Computed values

Q: What does MACE-MPA-0 (machine-learned potential) give for MoO6Sn2 (P42/mnm)?
A: The volume is 12.5 Å³/atom.

Task: estimate the r2SCAN result for OsP4Ru (P2/m).
Answer: formation energy -0.65 eV/atom

Q: What does vdW-DF2 give for CaBi2S4 (R-3m)?
A: The hole mass (harmonic mean over directions) is 0.945 m_e.

Task: estimate the PBEsol result for CuLa2Sn6 (Amm2) (remark: doubtful).
Answer: density of states within about 0.2 eV of the Fermi level 0.217 states/eV per atom

Task: estimate the SevenNet-l3i5 (machine-learned potential) result for AsC2Hf4S (P-6m2).
Answer: lowest optical phonon at the zone centre (negative if imaginary) 59.37 cm⁻¹

Task: estimate the HSE06 result for B2Ta3 (P4/mbm).
Answer: density of states within about 0.4 eV of the Fermi level 0.218 states/eV per atom

Q: What does r2SCAN give for Cu2Hg4Al2TeSe7 (Pm)?
A: The volume is 26.0 Å³/atom.

Task: estimate the LDA result for a copper-on-magnesium substitution in As2GeMg (I-42d) (site fraction 1/8).
Answer: calculated widest gap near the Fermi level 0.457 eV and calculated gap between filled and empty levels 0.000 eV

Task: estimate the MS0 result for the (010) surface of MgZnSe2 (Pmc21) (14.2 Å film).
Answer: calculated band gap 2.60 eV

Q: What does r2SCAN+D3(BJ) give for the Al3Rh(11-20) surface (P63/mmc) (6.4 Å slab)?
A: The work function is 4.58 eV.

Task: estimate the PBEsol+SOC result for the SiSn(110) surface (Pnnm) (H-terminated 9.8 Å slab) (remark: doubtful: it includes the strain energy of another functional's geometry).
Answer: surface energy relative to the bulk and H2 molecules 0.478 J/m²

Task: estimate the HSE06 result for the AlPt5Zn2(100) surface (Pbam) (13.5 Å slab) (remark: doubtful: it includes the strain energy of another functional's geometry).
Answer: surface energy 1.91 J/m2